Simulation summary

r2SCAN+rVV10 predicts that the K-Zn-Bi compound KZn2Bi2 (space group I4/mmm, tetragonal) has a shear modulus G of 13 GPa and a Young's modulus E of 33 GPa.
Boltzmann equation in r2SCAN gives ReOs$_2$GaGe$_4$ (space group Pnn2, no. 34) (temperature: 300) a r2SCAN direction-averaged lattice thermal conductivity κ$_L$ at 300 K of 2.1 W m⁻¹ K⁻¹, a lattice thermal conductivity along the least conductive direction at 300 K (BTE, r2SCAN) of 1.64 W m⁻¹ K⁻¹, a κ$_L$,max/κ$_L$,min at 300 K (r2SCAN, BTE) of 1.50, a mode-averaged phonon linewidth normalized by frequency at 300 K with the r2SCAN meta-GGA of 2.1 % and a fractional contribution of intermode tunnelling to κ$_{ph}$ at T = 300 K from the phonon Boltzmann equation in r2SCAN of 22.53 %.
DFT-r2SCAN predicts that Sc$_3$Hf$_4$Ir$_4$Pt$_3$Sb$_7$ (space group Imm2, no. 44) has a calculated band gap of 1.11 eV.
r2SCAN+rVV10 gives Cd17Ge2Te17 (space group Pmm2) a bulk modulus K of 43 GPa.
r2SCAN+D4 predicts that TiNbTe$_4$ (space group P2/c, no. 13) has a calculated band gap of 0.00 eV.
r2SCAN+U gives Na$_4$NiO$_3$ (space group C2/m, no. 12) an a-axis lattice thermal conductivity κ$_{lat}$ at 300 K (r2SCAN+U, phonon BTE) of 1.86 W m⁻¹ K⁻¹, a b-axis lattice thermal conductivity κ$_l$ at T = 300 K from Boltzmann transport theory at the r²SCAN+U level of 1.68 W m⁻¹ K⁻¹, a c-axis lattice thermal conductivity at 300 K from the Boltzmann transport equation with r2SCAN+U of 1.40 W m⁻¹ K⁻¹, a largest eigenvalue of κ$_{lat}$ (r2SCAN+U, phonon BTE, T = 300 K) of 2.22 W m⁻¹ K⁻¹, a r2SCAN+U BTE phonon MFP at 50% thermal conductivity accumulation at 300 K of 5.5 nm and an average κ$_L$ at 300 K without isotope scattering (r2SCAN+U, phonon BTE) of 1.77 W m⁻¹ K⁻¹.
DFT-PBEsol predicts that LiYSi (space group P6$_3$/mmc, no. 194) has a shear modulus G of 49 GPa and a Young's modulus E of 119 GPa.
r2SCAN+rVV10 gives the (11$\bar{2}$0) surface of (SOF$_3$)(BF$_4$) (space group R3m, no. 160) an E$_{vac}$ − E$_{VBM}$ of 8.93 eV.
r2SCAN+rVV10 gives In$_3$As$_2$Te (space group P$\bar{3}$m1, no. 164) a calculated band gap of 0.00 eV.
r2SCAN+U predicts that Lu$_3$Mn$_5$O$_{14}$ (space group R$\bar{3}$m, no. 166) has a shear modulus G of 118 GPa and a Young's modulus E of 298 GPa.
HSEsol predicts that aluminum arsenide (AlAs) has a calculated band gap of 1.99 eV. In the lab, AlAs (F-43m) shows a band gap of 2.2 eV (0 K).
DFT-r2SCAN predicts that HfPt15In2Sn2 (space group P4/mmm) has a crystallographic density D$_x$ of 18.31 g/cm^3, an E$_{hull}$ (compound itself excluded from the hull) of 0 meV per atom, a cohesive energy of 5.73 eV atom⁻¹ and a density of states at the Fermi energy of 0.46 per eV per atom.
r2SCAN+rVV10, from the Fermi surface predicts that In$_4$Ga (space group I4/m, no. 87) has an average plasma frequency ω$_p$ of 9.85 eV.
an index that was given by hand predicts that Y2Pd2O5 (space group P42/m) (gap: HSE06, wavelength: 193, period: 100, width: 30, height: 150) (remark: with an index that was given by hand) has a polarization extinction ratio (PER) of the wire grid at 193 nm of 56.4 dB, a transmittance of the wire-grid polariser at a wavelength of 193 nm of 27 %, a film refractive index at 193 nm of 2.22 and a film extinction coefficient at 193 nm of 1.18.
r2SCAN+rVV10 with the gap of HSE06, with independent particles predicts that Mg$_3$Se$_4$ (space group P$\bar{3}$m1, no. 164) (gap: HSE06, wavelength: 310, period: 100, width: 30, height: 150) has a film refractive index at 310 nm of 2.70 and a film extinction coefficient at 310 nm of 0.67.
r2SCAN+rVV10 predicts that SrNd$_2$Te$_4$ (space group P2/m, no. 10) has a bulk modulus K of 33 GPa.
r2SCAN+rVV10, Reuss's bound at 300 K predicts that LiBiSe$_2$ (space group R$\bar{3}$m, no. 166) has a B$_R$ (300 K, r2SCAN) of 37.9 GPa.
r2SCAN+U predicts that LaGdCuTiO$_6$ (space group P$\bar{1}$, no. 2) has a site magnetic moment (max.) of 6.87 μB, a magnetisation μ$_{0M}$ of 0.00 T and a FM stabilisation energy against the most favourable competing order of -4 meV per magnetic atom.
harmonic phonons (r2SCAN, with PBEsol+U's Born charges) gives AcFeO$_3$ (space group Imma, no. 74) (element: O) a r2SCAN frequency of the lowest optical mode at Γ (negative values denote imaginary frequencies) of 47 1/cm, a highest Γ-point phonon frequency without LO-TO splitting (r2SCAN) of 662 1/cm, a r2SCAN frequency of the softest cell-doubling mode (imaginary shown as negative) of 27 1/cm, a r2SCAN most negative phonon frequency (0 if no imaginary modes) of 0 1/cm, a maximum phonon wavenumber at the r2SCAN level of 662 1/cm and a r2SCAN phonon frequency averaged over all modes of 285 1/cm.
r2SCAN+rVV10 predicts that the (30-2) surface of CdZn3Se4 (space group C2) has a specific surface energy of 0.53 J m-2.
DFT-r2SCAN gives Pt$_2$Au$_4$Ga (space group P4/mmm, no. 123) an atomic volume of 16.4 Å^3/atom.
DFT-r2SCAN gives Cs2Hg15Cd2 (space group R-3m) a net magnetization of 0.00 μB per atom.
DFT-r2SCAN predicts that InSnTaO$_6$ (10$\bar{1}$1) (space group P312, no. 149) has a specific surface energy of 1.29 J m-2.
DFT-r2SCAN gives Ti$_2$TaRe$_3$ (space group Cmmm, no. 65) a crystallographic density D$_x$ of 15.01 g/cm^3, an E$_{hull}$ (compound itself excluded from the hull) of 18 meV per atom, a cohesive energy of 7.14 eV atom⁻¹ and a density of states at the Fermi energy of 0.50 per eV per atom.
DFT-HSE06 predicts that AgScSe2 (space group P-3m1) has a calculated band gap of 1.52 eV.
r2SCAN+rVV10 gives ruthenium monosilicide (RuSi) (space group F$\bar{4}$3m, no. 216) an atomic volume of 18.3 Å^3/atom.
linear response in r2SCAN gives Ti4SiAs3 (space group P-6m2) (spin-orbit: if heavy) a λ of 0.29.
DFT-r2SCAN gives Ag$_3$GaAl$_5$ (space group P3m1, no. 156) (spin-orbit: if heavy) an ω$_{log}$ (r2SCAN, with any SOC correction) of 14.7 meV, a r2SCAN London penetration depth λ$_L$ in the clean limit, including any SOC correction of 34 nm, a clean-limit coherence length (r2SCAN, with any SOC correction) of 1059 nm, a relative width of the superconducting gap distribution on the Fermi surface in r2SCAN, with any spin-orbit coupling correction of 110 % and a λ × mean-squared phonon energy from r2SCAN (SOC correction included, if any) of 213 meV².
DFT-r2SCAN gives YThB$_5$ (space group Pnma, no. 62) a shear modulus G of 113 GPa and a Young's modulus E of 266 GPa.
r2SCAN with the gap of HSE06, with independent particles gives GaAlSe$_2$Br$_2$ (space group Pm, no. 6) a film extinction coefficient at 193 nm of 1.28 and a film refractive index at 193 nm of 2.69.
DFT-PBEsol gives TiB$_4$ (space group Immm, no. 71) a net magnetization of 0.00 μB per atom.
r2SCAN+rVV10 gives Li$_2$PtS$_2$ (space group Immm, no. 71) a crystallographic density D$_x$ of 5.04 g/cm^3, an E$_{hull}$ (compound itself excluded from the hull) of 137 meV per atom and a cohesive energy of 4.08 eV atom⁻¹.